compound; space group; theory; remark; result
BeK2O2; P21/c; r2SCAN meta-GGA; or more; largest principal effective mass of holes 50 m0
W2Bi3SbO12; P1; r2SCAN meta-GGA; -; "largest principal effective mass of holes 18.97 m0; vertical energy spacing from the valence band edge to the next band below 0.69 eV; minimum splitting between the top two valence bands near the VBM 0.61 eV; energy separation between the VBM and the opposite-spin valence band edge 0.00 eV"
CdBaF4; Cmc21; r2SCAN+rVV10; or more; largest principal effective mass of holes 50 m0
SrSbO2Cl; Cmcm; r2SCAN+rVV10; or more; largest principal effective mass of holes 50 m0
MoSb14O24; P1; a calculation of effective masses (r2SCAN on HSE06's structure, without spin-orbit coupling); or more; largest principal effective mass of holes 50 m0
ordered CdTe0.8Se0.2; I-4; r2SCAN+rVV10; -; "largest principal effective mass of holes 0.64 m0; vertical energy spacing from the valence band edge to the next band below 0.00 eV; minimum splitting between the top two valence bands near the VBM 0.00 eV; energy separation between the VBM and the opposite-spin valence band edge 0.00 eV"
ZrAg2Sr2S5; C2/m; r2SCAN meta-GGA; -; "largest principal effective mass of holes 2.33 m0; vertical energy spacing from the valence band edge to the next band below 0.40 eV; minimum splitting between the top two valence bands near the VBM 0.31 eV; energy separation between the VBM and the opposite-spin valence band edge 0.00 eV"
Al5As3S3; Pmm2; r2SCAN+rVV10; or more; largest principal effective mass of holes 50 m0
Zr3GeO8; I-42m; r2SCAN meta-GGA; -; "largest principal effective mass of holes 2.77 m0; vertical energy spacing from the valence band edge to the next band below 0.00 eV; minimum splitting between the top two valence bands near the VBM 0.00 eV; energy separation between the VBM and the opposite-spin valence band edge 0.00 eV"